{"compound": "Na2TaNbO6", "space_group": "R-3", "method": "DFT (PBE)", "remark": "doubtful: it includes the strain energy of another functional's geometry", "heat of formation [eV/atom]": -2.61}
{"compound": "Cd2ZnF6", "space_group": "P-3m1", "method": "WC", "heat of formation [eV/atom]": -2.13}
{"compound": "BaPbW2O8", "space_group": "I-4", "method": "DFT (PBEsol)", "heat of formation [eV/atom]": -2.31}
{"compound": "Pr2CrNiO6", "space_group": "P21/c", "method": "PBE+U", "heat of formation [eV/atom]": -2.81}
{"compound": "HfZr4WN6", "space_group": "Pm", "method": "MACE-MPA-0 (machine-learned potential)", "heat of formation [eV/atom]": -1.48}
{"compound": "AlB3N4", "space_group": "Imm2", "method": "r²SCAN+D3(BJ)", "remark": "doubtful: it includes the strain energy of another functional's geometry", "heat of formation [eV/atom]": -1.00}
{"compound": "CrHfN2", "space_group": "P4/mmm", "method": "DFT (PBE)", "heat of formation [eV/atom]": -1.11}
{"compound": "CdZnAl4O8", "space_group": "Cm", "method": "WC", "remark": "doubtful: it includes the strain energy of another functional's geometry", "heat of formation [eV/atom]": -2.42}
{"compound": "Ca2TiSnO6", "space_group": "Amm2", "method": "MACE-MPA-0 (machine-learned potential)", "heat of formation [eV/atom]": -2.75}
{"compound": "Zn2SnSiO6", "space_group": "R3", "method": "PW91", "remark": "doubtful: it includes the strain energy of another functional's geometry", "heat of formation [eV/atom]": -1.84}
{"compound": "rock-salt boron nitride", "method": "rev-vdW-DF2", "heat of formation [eV/atom]": 0.39, "measured": "BN (phase not stated): formation enthalpy = -254.4 kJ/mol (298 K)"}
{"compound": "Sr2LaVO6", "space_group": "I4/m", "method": "PBE+U", "heat of formation [eV/atom]": -3.09}
{"compound": "YSc4N5", "space_group": "I4/mmm", "method": "PET-OMat-S (machine-learned potential)", "heat of formation [eV/atom]": -1.89}
{"compound": "Mg2Zn2S3Se", "space_group": "P3m1", "method": "DFT (PBE)", "heat of formation [eV/atom]": -1.05}
{"compound": "Lu3Mn2Pb2Ge", "space_group": "Cmcm", "method": "DFT (PBE)", "heat of formation [eV/atom]": -0.25}
{"compound": "ordered Ga0.25Al0.75Se", "space_group": "I-42m", "method": "PW91", "remark": "doubtful: it includes the strain energy of another functional's geometry", "heat of formation [eV/atom]": -0.38}
{"compound": "GaAl6Sb7", "space_group": "I-4m2", "method": "PET-OMat-S (machine-learned potential)", "heat of formation [eV/atom]": -0.15}
{"compound": "ordered W0.5Mo0.5", "space_group": "Cmmm", "method": "PET-OMat-S (machine-learned potential)", "heat of formation [eV/atom]": -0.01}
{"compound": "W6C5", "space_group": "C2/m", "method": "DFT-LDA", "heat of formation [eV/atom]": 0.06}
{"compound": "21R-SiC", "space_group": "R3m", "method": "DFT (PBEsol)", "heat of formation [eV/atom]": 0.44, "measured": "SiC (phase not stated): formation enthalpy = -65.3 kJ/mol, or -0.338 eV/atom (298 K, marked uncertain)"}
{"compound": "Al2B3N4P", "space_group": "Imm2", "method": "DFT (PBEsol)", "heat of formation [eV/atom]": -0.89}
{"compound": "HfMoN2", "space_group": "P-6", "method": "WC", "heat of formation [eV/atom]": -1.48}
{"compound": "Hf2ZrCN2", "space_group": "P-3m1", "method": "DFT (PBEsol)", "heat of formation [eV/atom]": -1.70}
{"compound": "CoFe", "space_group": "R-3m", "method": "DFT-LDA", "remark": "doubtful: it includes the strain energy of another functional's geometry", "heat of formation [eV/atom]": 0.11}
{"compound": "CrFeAs2", "space_group": "Pmc21", "method": "DFT (PBE)", "remark": "doubtful", "heat of formation [eV/atom]": -0.18}
{"compound": "Ni2CoInSb", "space_group": "P3m1", "method": "WC", "heat of formation [eV/atom]": 0.05}
{"compound": "TiWN", "space_group": "P4/nmm", "method": "PET-OMAD-S (machine-learned potential)", "heat of formation [eV/atom]": -0.43}
{"compound": "K5AuPAs", "space_group": "P63mc", "method": "DFT (PBE)", "remark": "doubtful: it includes the strain energy of another functional's geometry", "heat of formation [eV/atom]": -0.46}
{"compound": "Ti7NbN8", "space_group": "C2/m", "method": "DFT (PBEsol)", "heat of formation [eV/atom]": -1.87}
{"compound": "ordered InP0.25Sb0.75", "space_group": "Pmm2", "method": "DFT (PBEsol)", "heat of formation [eV/atom]": -0.09}
{"compound": "K2WAuF6", "space_group": "Fm-3m", "method": "DFT (PBE)", "remark": "doubtful: a missing or small moment may come from starting with too little spin, or none", "heat of formation [eV/atom]": -2.08}
{"compound": "RbNaCuBr4", "space_group": "I-4m2", "method": "r2SCAN meta-GGA", "heat of formation [eV/atom]": -1.22}